Calculated properties

DFT (PBEsol) gives the (010) surface of InSc2N3 (Immm) (6.8 Å film) a mean distance to the nearest neighbour of 2.219 Å, a distance between the film's outermost nuclei of 4.569 Å and a shortest distance between two atoms of 2.177 Å.
DFT-LDA gives the neutral S vacancy (V_S) in a sheet of HfS2 (supercell of 36 atoms) a work function of 5.16 eV.
RPBE gives the (010) surface plane of monoclinic Ti3SeS2 (Cm) (film thickness 6.5 Å) (remark: doubtful: it includes the strain energy of another functional's geometry) a surface energy of 1.29 J/m2.
DFT (PBEsol) gives orthorhombic SiGeO4 (C222_1) a formation energy of -2.24 eV/atom.
RPBE gives the (110) surface plane of CsCl-type RhFe (film thickness 10.5 Å) a work function of 4.46 eV.
PET-OMAD-S (machine-learned potential) gives orthorhombic In8CuAu (C222) a lowest optical phonon at the zone centre (negative if imaginary) of 25.09 cm⁻¹.
DFT (PBE) gives the (100) surface plane of monoclinic Ti6CN5 (C2/m) (film thickness 13.6 Å) a surface energy of 2.54 J/m2.
rev-vdW-DF2 gives a Sb-for-S substitution (Sb_S) (site 4 of 6) in monoclinic MoTiPdS6 (Cm) (1 out of 18) a density of states within about 0.4 eV of the Fermi level of 0.304 states/eV per atom.